- EuHg3, film with its surfaces parallel to the (0001) planes, around 8 angstroms thick, outermost europium swapped out for lanthanum: HSE06 computed Eg 0.00 eV
- Nb3V2N5 [#187], neutral vanadium vacancy (Vac(V)), supercell size: 40 atoms: PBEsol+DMFT largest persistent d-electron local moment in the paramagnet 0.472 μB, maximum short-time (τ = 0) d-shell moment 1.747 μB
- AgCl, (001) film, about 8 Å thick: HSE06 CBM depth below vacuum 3.72 eV
- elpasolite-type Cs2NaAlF6, (110) face, 9.1 Å thick: PBEsol+D3 CBM depth below vacuum 1.31 eV
- InGaSe2 [#51], ultrathin sheet, 1 monolayer: r²SCAN+D4 CBM depth below vacuum 3.99 eV
- MgLu2TiO6 [P21/c]: HSE06 formation energy per atom -3.40 eV per atom
- Al7P2As3Sb2 [#160], neutral As vacancy (V(As)) (site 3 of 3), supercell size: 56 atoms: PBEsol (remark: doubtful) total spin magnetic moment of the cell 0.333 μB, maximum local spin moment 0.029 μB
- Ba2Ca2PBiO [#107], neutral P vacancy (V(P)), supercell size: 35 atoms: AM05 computed largest energy gap near the Fermi level 0.228 eV, computed occupied-unoccupied gap 0.000 eV